{"formula": "metal–insulator–metal stack (P42/nmc HfO2 (100) film, TiN (111) electrodes with Ti termination, short-circuited)", "case": "8 cation planes thick, clamped to the polar phase's lattice, pseudocubic indices, fourfold axis in the plane along the polar phase's long axis, rock-salt TiN strained to fit the film, abrupt single-domain model, planes counted from an interface, mean of both sides", "xc": "r2SCAN+rVV10", "remark": "not checked against measurements", "density of states at the Fermi level in cation plane 1 [per eV per cation]": 0.27, "density of states at the Fermi level in cation plane 2 [per eV per cation]": 0.032, "density of states at the Fermi level in cation plane 3 [per eV per cation]": 0.0025, "density of states at the Fermi level in cation plane 4 [per eV per cation]": 0.00038}
{"formula": "a shorted capacitor of tetragonal (P4mm) KNbO3 (001) between TiC(001) electrodes", "case": "17 cation planes thick, ending in NbO2, rock-salt TiC strained to fit the film, abrupt single-domain model, planes counted from the interface that the polarization points away from", "xc": "r2SCAN+rVV10", "remark": "not checked against measurements; the electrode is strained by up to 8.1%", "density of states at the Fermi level in cation plane 1 [per eV per cation]": 0.11, "density of states at the Fermi level in cation plane 2 [per eV per cation]": 0.0014, "density of states at the Fermi level in cation plane 3 [per eV per cation]": 0.014, "density of states at the Fermi level in cation plane 4 [per eV per cation]": 0.00032, "density of states at the Fermi level in cation plane 5 [per eV per cation]": 0.022, "density of states at the Fermi level in cation plane 6 [per eV per cation]": 0.00060}